When MoTaSi (Pnma, No. 62) is calculated with GGA-PBEsol, the density of states within about 0.4 eV of the Fermi level is 0.658 states/eV per atom. We ran GGA-PBEsol on GaNi2Sc3 (P4/mmm, No. 123) and found that its density of states within about 0.4 eV of the Fermi level is 0.670 states/eV per atom. When a neutral vacant Zr site (Va_Zr) (12-fold site) in Bi2GaZr6 (P-62m, No. 189) (27-atom cell) is calculated with r²SCAN+SOC, the density of states within about 0.4 eV of the Fermi level is 0.679 states/eV per atom. We ran r²SCAN on As substituting for Si (site 1 of 2) in Ti2Si3 (Fmmm) (1 in 18) and found that its density of states within about 0.4 eV of the Fermi level is 0.358 states/eV per atom. When substitutional S on the Se site (S_Se) (site 1 of 2) in La8As3PSe4 (R-3m, No. 166) (1 in 8) is calculated with GGA-PBEsol, the density of states within about 0.4 eV of the Fermi level is 0.431 states/eV per atom. We ran optB88-vdW on a neutral native Ir interstitial (Ir_i) in Ga2IrBa (P63/mmc, No. 194) (32-atom cell) and found that its density of states within about 0.4 eV of the Fermi level is 0.590 states/eV per atom. When substitutional Zr on the Nb site (Zr_Nb) in Nb4LaLi3O12 (Im-3, No. 204) (1 in 8) is calculated with vdW-DF-C09, the density of states within about 0.4 eV of the Fermi level is 0.178 states/eV per atom. When a neutral vacant Pd site (Va_Pd) (site 4 of 4) in Pd9TaY2 (P4/mmm, No. 123) (24-atom cell) is calculated with GGA-PBEsol, the density of states within about 0.4 eV of the Fermi level is 0.212 states/eV per atom.